DFT results

Cl(Si) in Ru2Si (space group Pnma) was studied in RPBE (remark: not checked against measurements), where its formation energy above that of the most favorable Cl site, at the Ru-rich extreme where the formation energy of a native defect falls to zero equals 0.00 eV, its formation energy above that of the most favorable Cl site, at the Si-rich extreme where the formation energy of a native defect falls to zero equals 1.34 eV and its formation energy relative to the most stable Cl site, at the midpoint of the chemical potential range equals 0.36 eV.
Within ωB97M-V//ωB97X-D3(BJ), the gas-phase dissociation SnCl3(NEt2)⁺ → SnCl3⁺ + NEt2 (remark: not checked against measurements; the ion is at best metastable) is found to have an energy of dissociation at 0 K of 3.08 eV.